Calculated properties

- 8H-silicon carbide, (11-20)-oriented surface, terminated by SiC over SiC, from the bulk band edges: r2SCAN ionization energy 6.14 eV [lab value: SiC (cubic, F-43m): ionisation energy = 7 eV (photoemission threshold)]
- cesium hexafluorohafnate (P-3m1, no. 164), (01-11)-oriented surface, terminated by 2 F over F, from the bulk band edges: HSE06 ionization energy 10.19 eV
- C24H22Na2O12P4 (P-1), (001) surface, ending in Na over O: r2SCAN+rVV10 change in distance of the outermost Na atoms from the slab midplane on relaxation -0.40 Å
- 2H-molybdenum disulfide (P6_3/mmc, no. 194), S-site N adjacent to S-site O (N_S–O_S): HSE06 (remark: N_S–O_S(0) has its parts in two layers; shallow levels aren't counted) highest stable charge state q_max 0 e
- calcium copper oxide (CaCu2O4) (I4_1/a, no. 88), Ca-site Li (Li_Ca): HSE06 (remark: further charges may be stable) (1+/1-) CTL above the VBM 0.72 eV, (1+/1-) CTL below the CBM 1.55 eV
- Co2 O11 Se2 V2 (P2_1/m, no. 11), (001)-oriented surface, terminated by 2 O over Se: r2SCAN+U change in distance of the outermost O atoms from the slab midplane on relaxation -0.06 Å
- magnesium tantalum oxide (Mg3Ta6O11) (P-3m1, no. 164), (01-11)-oriented surface, terminated by Ta4O5 over Mg, from the bulk band edges: r2SCAN ionization energy 3.44 eV
- copper scandium oxide (Cu2ScO4) (I4_1/a, no. 88), (101)-oriented surface, terminated by O over ScO, from the bulk band edges: HSE06 electron affinity χ 4.82 eV